Simulation summary

Calculations on gaseous PHBr (name: bromohydridophosphorus) with ωB97M-V//ωB97X-D3(BJ) (remark: not checked against measurements) yield a vertical ionization energy of 8.96 eV, an adiabatic ionization energy of 8.84 eV, a vertical electron affinity EA_v of 1.44 eV, an EA (adiabatic) of 1.59 eV and a vertical detachment energy of the anion of 1.68 eV. With B2GP-PLYP-D3(BJ)//ωB97X-D3(BJ), we obtain for gaseous CF3COOH (name: trifluoroacetic acid) a vertical ionization energy of 12.07 eV and an adiabatic ionization energy of 11.55 eV.